At the PET-OMat-S (machine-learned potential) level, Sr2GaAuN (P4/mmm, No. 123) shows a min. optical phonon freq. at Γ (imag. as negative) of -83.79 cm-1.
According to PBEsol, TiNbZn (Imm2, No. 44) (at the lattice parameters of TiNbAl) has a λep of 0.378 and a 300 K electron mean free path of 4.695 nm.
According to PBEsol, NaRbZnS2 (P3m1) has a volume of 26 Å^3/atom.
According to HSE06, InAl5P6 (P3m1, No. 156) has a me* of 0.40 m_e.